Calculated properties

MVS predicts that PbRbSbCl6 in P312, No. 149 (at a pressure of 0.5 GPa) has a calculated direct gap E_g,dir of 3.582 eV.

HSE gives Cu2CdTiS2Se2 in Fmm2 a calculated direct gap E_g,dir of 1.728 eV.